Calculated properties

Compound  Symmetry  Method  Magnetization [T]  Spin polarisation P(E$_{F}$) [%]
Rb4AgPu3S8  R-3m  r2SCAN+rVV10  0.35  100